Calculated properties

Crystal  Symmetry  System  Functional  Remark  Result
N at the Σ5 (001) twist grain boundary in fcc Cu  -  lowest-energy site, one solute atom per 0.64 nm²  r2SCAN  -  nearest Cu neighbour distance from the N solute 1.97 angstrom; Q_Bader(N solute) -1.22 e; atomic volume of the N solute (Voronoi) 8.1 Å^3
clean Ru(0001)  -  N atom (bonded to 2 C and Ti) of intact adsorbed Ti(NMe2)4, θ = 0.99 nm⁻²  r2SCAN ΔSCF on r2SCAN+rVV10 geometries  not checked against measurements; the hole is probably overscreened in this small cell; a charge-transfer final state, so the main line may lie higher  N 1s BE shift vs. N bonded to 2 C and Ti in Ti(NMe2)4(g) (adsorbate-free surface WF added) -0.01 eV; final-state (screening) part of the N 1s shift (relative to N bonded to 2 C and Ti in gaseous Ti(NMe2)4, after adding the adsorbate-free surface's work function) -1.79 eV
wurtzite GaN doped with 41.7% Er on the cation sites  -  fully relaxed, single Ga₂₈Er₂₀N₄₈ SQS  r2SCAN+rVV10  not checked against measurements  a-axis lattice parameter 3.438 angstrom; c lattice parameter 5.312 angstrom
clean W(110)  -  C atom (in C4F3; bonded to 2 C, and to 3 W of the surface) of reacted hexafluorobutadiene (split into 3 × F (on W) and C4F3 (on W)), θ = 0.88 nm⁻²  r2SCAN on r2SCAN+rVV10 geometries  other products may be lower  ground-state Bader charge of C -0.67 e; atoms-in-molecules (AIM) charge on C with the core vacancy present and its charge counted -1.37 e; number of electrons gained by the adsorbate on core-hole formation from Bader analysis, which overestimates the charge transfer 0.94
SiO₂(101) (α-cristobalite, single SiOH: 4.9 nm⁻²)  -  O atom (in C6H21HfN3O4Ta; bonded to H and Ta; donating an H bond to O; one of 3 alike) of the adsorbed product of the step Ta-O-H* + Hf(NMe2)4 → Ta-O-Hf(NMe2)3* + HNMe2 (earlier: TaCl5 binds at O-H and loses Cl as HCl, then H2O replaces the grafted group's Cl with OH, releasing HCl (four times)), θ = 0.61 nm⁻²  r2SCAN ΔSCF on r2SCAN+rVV10 geometries  its lab check passed, but had no case like this; the product may have lower forms  O 1s XPS peak position on a binding-energy scale zeroed at the adsorbate-free surface's vacuum level and calibrated with one measured line 536.77 eV; ΔE_B(O 1s) relative to the substrate line -1.21 eV; O 1s core-level shift excluding final-state screening, relative to the same line of the substrate -0.64 eV; final-state component of the O 1s CLS (referenced to the substrate line) -0.57 eV
the gas-phase reaction Zr(NMe2)3(StBu) → Zr(NMe2)3(SH) + Me2C=CH2  -  -  r2SCAN-D4//ωB97M-V  not checked against measurements  H_TS − H_reactants at 298 K, single step 199.5 kJ mol⁻¹
3C-SiC (F-43m) with B on 6.25% of the Si sites (3.0×10²¹ cm⁻³)  -  periodic array of neutral dopants, at the undoped r2SCAN lattice, no spin-orbit coupling  LAK on r2SCAN geometries  not checked against measurements  ratio of free-hole concentration to dopant concentration 1
NbC  Fm-3m  Al migration by the vacancy mechanism, on C's site, paired with a vacancy of C, rich limits set by the pure elements or spontaneous vacancies, ignoring other compounds  r2SCAN  this method missed its lab check; diffusion in real samples may be far faster  diffusion activation energy at the equilibrium vacancy concentration under Nb-rich conditions 2.04 eV; diffusion activation energy at the equilibrium vacancy concentration under C-rich conditions 2.11 eV
Br loss from SiBr₄* to give SiBr₃* and Br* on the Si-terminated (210) facet of HfSi (axis convention b < c < a)  -  -  RPBE//rev-vdW-DF2  -  apparent activation energy relative to the gas-phase reactant 0.34 eV
gas-phase reaction TeBr → Te + Br  -  -  PBE0-D3(BJ)  spin-orbit coupling is treated only roughly  r(Te-Br), leaving ligand, reactant geometry 2.456 angstrom; total bond order to the leaving ligand (Wiberg-Mayer analysis) 1.11; relaxed force constant of the breaking bond 221 N/m; net Bader charge on the leaving group in the reactant -0.32 e; vertical bond dissociation energy, electronic energy only 247 kJ mol⁻¹
a shorted capacitor of tetragonal (P4mm) PbTiO3 (001) between VN(001) electrodes  -  17 cation planes thick, ending in TiO2, rock-salt VN strained to fit the film, abrupt single-domain model  spin-polarized r2SCAN+rVV10 on geometries relaxed without spin  the same calculation in r2SCAN+rVV10 missed its lab check; the electrode is strained by up to 5.3%; sensitive to the k-mesh; carriers spilled into the film in r2SCAN+rVV10, so barriers and fields reflect a pinned band edge, not the interface; includes any change in the interface's bonding  change in electron Schottky barrier height on polarization reversal (P away from minus toward the electrode) 0.66 eV
the reaction SiSiSi* → Si2* + Si* on Mo(321)  -  -  optB88-vdW//rev-vdW-DF2  the same calculation in rev-vdW-DF2 missed its lab check; an adsorbate's atoms are at most weakly bonded to each other  forward barrier E_a,fwd, referenced to the adsorbed reactant 0.33 eV
structural model 2 of SiO₂ on (001)-oriented Si  -  O atom (bonded to 2 Si at 1.63 to 1.65 Å with an angle of 157°; 4.6 Å from the defect's centre; 0.5 Å into the amorphous SiO2 from the interface) at a regular Si-Si bond with added 2 F (charge 0; 1.1 Å into the Si from the interface) in a stack  PBEsol ΔSCF on HSE06 geometries  atoms' shifts narrowly missed their lab check; one small model of the interface  O 1s CLS vs. mean BE inside defect-free a-SiO₂ -0.91 eV; O 1s ΔBE (initial-state part, ref. mean BE inside a-SiO₂ without the defect) 0.08 eV; final-state contribution to the O 1s core-level shift relative to the mean line inside defect-free amorphous SiO₂ -0.99 eV
first transition state in the aqueous cleavage of the Si-Cl bond of SiCl2(OH)-Cl by OH⁻  -  3 further explicit waters, etchant at 1 mol/L, associative path; at this point: Si-O forms  B3LYP-D4/C-PCM  -  internuclear distance of the scissile Si–Cl bond to the leaving group 2.120 angstrom; imag. freq. (abs. value) 132 cm^-1; length of the partially formed Si-O bond 2.189 angstrom; ∠(incoming group···central atom–leaving group) 81 deg
low-density non-crystalline InGaZnO₄ (mass density 4.75 g/cm³)  -  O atom (bonded to 3 In; 2.66 Å from the defect) at an O vacancy holding one H (charge -1; as H on metal; the missing O was bonded to 3 In; nearest metals In at 1.6 Å, In at 1.9 Å, In at 2.1 Å, Zn at 3.0 Å and Zn at 3.3 Å)  LAK on r2SCAN geometries  such values missed their lab check; a learned potential made the glass; it may ionize in a larger cell; metals trap two of the electrons, and in HSE06 such forms are almost never as stable as charge +1  ¹⁷O NMR quadrupolar coupling parameter C_Q -2.92 MHz
free pair of neutral zirconium and xenon atoms  -  lowest-energy electronic solution found, head-on encounter, energy as E_CM  scalar-relativistic LDA  not checked against measurements  distance of closest approach r_0 at E = 1000 eV 0.707 angstrom; distance of closest approach r_0 at E = 3000 eV 0.503 angstrom
Al(C₂H₅)₂F adsorbed on the Al/Co termination of CoAl(110)  -  -  rev-vdW-DF2  some starts fell apart, so it may be short-lived  Al–F bond length in the adsorbate 1.84 angstrom
OH-terminated β-Ga₂O₃(010) with 5.8 terminal OH/nm² plus 5.8 bridging OH/nm²  -  reaction OH* + aniline → NHPh* + H2O (surface group's replacement), in-plane supercell area 1.37 nm²  HSE06-D3(BJ)//r2SCAN+rVV10  not checked against measurements; a higher saddle may lie on the way; the barrier may be largely the molecule's release from another site  forward reaction barrier from the adsorbed state 1.01 eV; TS energy vs. separated reactants -0.30 eV; reverse barrier height with respect to the products in their adsorbed state 0.09 eV; E_a,overall incl. desorption (largest energy increase from any state to a later one) 1.39 eV
the gas-phase ion-pair formation e⁻ + WOBr2 → WOBr⁺ + Br⁻ + e⁻  -  -  CCSD(T)//ωB97X-D3(BJ)  not checked against measurements; some of this molecule's thresholds have a large triples correction; a ground state's spin is unsure  thermochemical threshold at 0 K 9.11 eV
clean NiAl(110)  -  Cl atom (in Cl4W; bonded to W, and to Al of the surface; one of 4 alike) of reacted WCl6 (split into Cl4W (on Al and Ni) and 2 × Cl (on Al and Ni)), θ = 1.08 nm⁻²  r2SCAN ΔSCF on r2SCAN+rVV10 geometries  its lab check passed, but had no case like this; other products may be lower  binding energy of the Cl 2p3/2 photoemission line (zero at the Fermi level, calibrated using one measured line) 198.79 eV
clean RuAl(110)  -  surface Ru atom (bonded to 6 Al and 4 Ru, and to Cl of the adsorbate; level with the adsorbate-free surface's top heavy atom; one of 2 alike) beside intact adsorbed MoO2Cl2, θ = 1.00 nm⁻²  r2SCAN ΔSCF on r2SCAN+rVV10 geometries  its lab check passed, but had no case like this; partly dissociated, with a bond stretched by over 18%; its calibration, in a metal, may not carry over; at best metastable, as a reacted form is lower  binding energy of the Ru 3d5/2 photoemission line (zero at the Fermi level, calibrated using one measured line) 278.57 eV
Si₀.₅Ge₀.₅(100)-2×1 capped with one H per dimer atom  -  etch step F2(g) → 2 F (together on its neighbour Si), with the surface's Ge-Si and Si-H parted (the first reaction of F2 near the Ge-Si dimer bond of (*Si)2(*SiH)GeH), bonded neighbors of one Ge in the initial state: H (1.54 Å), Si (2.40 Å), Si (2.41 Å), Si (2.44 Å), lateral cell area 1.22 nm²  RPBE//r2SCAN+rVV10  not checked against measurements; one random arrangement of the alloy; other bonds change too  reaction energy from the separated reactants to the product -6.62 eV
the gas-phase dissociative ionization e⁻ + NiBr2 → NiBr⁺ + Br + 2 e⁻  -  -  PBE0-D3(BJ)//ωB97X-D3(BJ)  not checked against measurements; a ground state's spin is unsure  thermochemical threshold at 0 K 12.11 eV
SiN(CH₃)₂* + H* → HN(CH₃)₂* + Si* step on the Si-terminated (111) facet of CoSi₂  -  -  RPBE//rev-vdW-DF2  -  activation barrier from reactants adsorbed at infinite separation 1.39 eV
substitutional Ru on one Si site 3.0 Å below the Si-terminated NiSi₂(111) surface  -  ruthenium relaxes away from the ideal site  BEEF-vdW on rescaled rev-vdW-DF2 geometries  the same calculation in rev-vdW-DF2 missed its lab check on pure metals  formation energy of substitutional Ru on the Si site (referenced to the elemental solids) 0.13 eV; E_segr from a like site at 4.6 Å depth to this site (negative if exothermic) 0.17 eV
gaseous MoMeF3  -  name: trifluoro(methyl)molybdenum  ωB97M-V//ωB97X-D3(BJ)  -  Mo 4d weight in the excess-electron MO of the relaxed anion 73 %; F 2p weight in the excess-electron MO of the relaxed anion 16 %; C 2p weight in the excess-electron MO of the relaxed anion 5 %; share of the attached electron's orbital in the relaxed anion not accounted for by the isolated atoms' occupied shells 5 %; RMS radius of the excess-electron orbital in the relaxed anion 1.4 angstrom
Ti(cyclo[CCHCHCHCHCH])(C6H6) adsorbed on Al-terminated γ-TiAl(110)  -  -  optB88-vdW//rev-vdW-DF2  the same calculation in rev-vdW-DF2 missed its lab check  energy of formation from Ti(s), CH₄(g) and H₂(g) 11.12 eV
MoH₂ on the Si-terminated (110) surface of Mo₃Si  -  -  RPBE//rev-vdW-DF2  the same calculation in rev-vdW-DF2 missed its lab check  formation energy with respect to solid Mo and gas-phase H₂ 0.63 eV
AlMe2Cl adsorbed on AlN(0001), with three F for every four top Al atoms  -  adsorbed without dissociation, 1.00/nm²  ωB97M-V//r2SCAN+rVV10  not checked against measurements; the slab has an unscreened polarization field; counts from the monomer, though the vapour can be largely dimers; at best metastable, as a reacted form is lower in r2SCAN+rVV10; a bond of the surface opens  E_ad (negative values indicate attraction to the surface) -3.18 eV
Si  -  (B_Si + In_Si) complex, N↑ − N↓ equivalent to 1 μB at q = -1 and 0 μB at q = -2  r2SCAN + one-dimensional multiphonon theory with HSE06 coupling  the pair isn't bound at some charges; from an extrapolated curve; other routes probably dominate; such values missed their lab check badly, and real capture can be far faster  direct nonradiative multiphonon hole capture cross section at room temperature, initial charge state -2 1.2e-20 cm²
Hf-N bond breaking by aqueous HF etchant on surface-oxidized Hf nitride (surface cluster model Hf(OH)₃-NHHf(OH)₃)  -  explicit solvation by 3 further H2O, 1 mol dm⁻³ etchant, mechanism in which the metal first coordinates the new ligand  LC-ωPBE-D3(BJ)/SMD//B3LYP-D4  this method missed its lab check; rough, as its top isn't a saddle; the metal has fewer neighbors than in many solids, so may react far more easily than its film; the metal may hold too few waters; ωB97M-V's barriers on metals are below measured ones; forms with a further bridge, which can be much lower, were left out  Gibbs free energy barrier at 25 °C (largest rise from the reactants or any preceding minimum) 47.0 kJ mol⁻¹; base-10 logarithm of the per-bond Eyring rate in s⁻¹ at 25 °C and an etchant concentration of 1 mol L⁻¹ 4.6
fluorinated α-Al2O3(0001), with 5.1 terminal F and 5.1 bridging F per nm²  -  recoil ejection of F from the surface, kick along the outward normal to the F atom, which has 1 F-Al bond to the surface and is outermost, 1.37 nm² cell at 0 K  r2SCAN+rVV10 on r2SCAN geometries  not checked against measurements  unrelaxed removal energy of neutral F (all atoms fixed) 7.00 eV